double perovskite Ba$_2$NiMoO$_6$ (111), on: anion, u: Mo 4 by r2SCAN+U with 4 eV on Mo => H adsorption energy at an anion site -0.81 eV